Q: What does HSE06 on r2SCAN geometries give for a Ga atom (bonded to 4 O; 3.73 Å from the defect) at interstitial H (charge +1; as a hydroxyl; nearest metals Ga at 2.4 Å, Ga at 2.5 Å, Ga at 2.7 Å, Ga at 2.7 Å and In at 3.5 Å) in a-In-Ga-O (cation ratio In:Ga = 1:5) (remark: such values missed their lab check; a learned potential made the glass; includes a lasting rearrangement of the glass; the sign means little, as η is near 1)?
A: The ⁷¹Ga quadrupolar coupling constant C_Q is -16.4 MHz.

Q: What does LAK on r2SCAN geometries give for a Ga atom (bonded to 5 O; 2.59 Å from the defect) at interstitial H (charge -1; as a hydroxyl; nearest metals Ga at 2.4 Å, Ga at 2.5 Å, Ga at 2.6 Å, Ga at 2.6 Å and Ga at 2.9 Å) in amorphous Ga₂O₃ (remark: such values missed their lab check; a learned potential made the glass; metals trap two of the electrons; includes a lasting rearrangement of the glass)?
A: The ⁷¹Ga quadrupolar coupling constant C_Q is 23.8 MHz.

Task: estimate the r2SCAN result for a Ga atom (bonded to 5 O; 3.61 Å from the defect) at interstitial H (charge +1; as a hydroxyl; nearest metals Ga at 2.4 Å, Ga at 2.4 Å, Ga at 2.8 Å, Ga at 3.0 Å and Ga at 3.1 Å) in amorphous Ga-Zn oxide (Ga:Zn = 5:1) (remark: such values missed their lab check; a learned potential made the glass).
Answer: ⁷¹Ga quadrupolar coupling constant C_Q 21.0 MHz and quadrupole asymmetry parameter η 0.43

Q: What does HSE06 on r2SCAN geometries give for a Ga atom (bonded to 4 O; 3.01 Å from the defect) at an O vacancy (charge +2; the missing O was bonded to 1 In and 2 Ga; nearest metals Ga at 2.6 Å, In at 2.6 Å, Ga at 2.8 Å, Ga at 3.0 Å and Ga at 3.2 Å) in a-InGaZnO (In:Ga:Zn = 1:4:1) (remark: such values missed their lab check; a learned potential made the glass)?
A: The ⁷¹Ga quadrupolar coupling constant C_Q is 26.2 MHz.